DFT results

Cs2TlRhCl6 (space group Fm-3m) was studied in hybrid DFT (HSE06), where its bulk modulus equals 20 GPa.

Mg5CuIn (space group P4/mmm) was studied in GAM, where its volume equals 21.5 Å³/atom.

cubic Li2CaGe (space group Fm-3m) was studied in DFT-PBEsol, where its volume equals 17.5 Å³/atom.

Within hybrid DFT (HSE06), monoclinic Fe3CoMn2 (space group C2/m) (-1.6% (001) biaxial strain) (remark: doubtful: the run may have ended in a false, metastable or unconverged electronic or spin state) is found to have a density of states within about 0.2 eV of the Fermi level of 0.433 states/eV per atom, a spin polarisation near the Fermi level of -21.18 % and a largest spin moment on one atom of 2.831 μB.

Within r2SCAN+rVV10, orthorhombic Ni3Zn3Ga2 (space group Pmmm) is found to have a volume of 12.2 Å³/atom.

La4CoBiSb (space group Amm2) (+1.5% uniaxial strain along [100]) was studied in DFT (r2SCAN), where its longest distance from La to its first shell of neighbours equals 2.948 Å and its mean transverse strain equals -0.305 %.

Within DFT (r2SCAN), orthorhombic TaRuAl (space group Amm2) is found to have a formation energy of -0.39 eV/atom.

Within MGGAC, Nb3Au (space group P4/nmm) (on the lattice of Nb3Cu) is found to have a density of states within about 0.2 eV of the Fermi level of 0.774 states/eV per atom.

monoclinic Co4AsP3S4 (space group Cm) was studied in DFT (r2SCAN), where its formation energy equals -0.59 eV/atom.

Within DFT-PBEsol, trigonal In2AlN2As (space group P3m1) is found to have a volume of 16.8 Å³/atom.

tetragonal Ti5WMn4 (space group P4/mmm) was studied in MACE-MPA-0 (machine-learned potential), where its lowest optical phonon at the zone centre (negative if imaginary) equals 48.01 cm⁻¹.

Within PET-OMat-S (machine-learned potential), tetragonal TaNbPd3 (space group P4mm) is found to have a shear modulus (Hill average) of 38.98 GPa, a Young's modulus (Hill average) of 109.4 GPa, an elastic constant C11 of 219.7 GPa, an elastic constant C12 of 217.9 GPa, an elastic constant C13 of 131.7 GPa and an elastic constant C33 of 294.1 GPa.